Simulation summary

DD-PBE0 on HSE06 geometries gives the B–Mn complex (B_Ga–Mn_Ga) in wurtzite gallium nitride (charge 0, spin 2, about C1 symmetry, nucleus: Ga with 4 N at 1.93 to 1.99 Å, 3.12 Å from the atom with the most spin) (remark: the isotropic part lacks core polarization) a ⁶⁹Ga isotropic hyperfine coupling of 12.8 MHz and an axial hyperfine coupling constant b of ⁶⁹Ga (with A∥ = a + 2b) of 1.07 MHz.

r²SCAN on HSE06 geometries predicts that the Be–Hf complex (Be_Ga–Hf_Ga) in β-gallium oxide in C2/m (charge +1, spin 1/2, on the Ga site with 4 O at a mean 1.84 Å and the Ga site with 6 O at a mean 2.00 Å, about C1 symmetry, nucleus: Ga with 4 O at 1.83 to 1.88 Å, 3.35 Å from the atom with the most spin) (remark: the isotropic part lacks core polarization; in a test radical the isotropic part was over 25% off the all-electron value) has a ⁶⁹Ga isotropic hyperfine coupling of -7.31 MHz and an axial hyperfine coupling constant b of ⁶⁹Ga (with A∥ = a + 2b) of 0.38 MHz.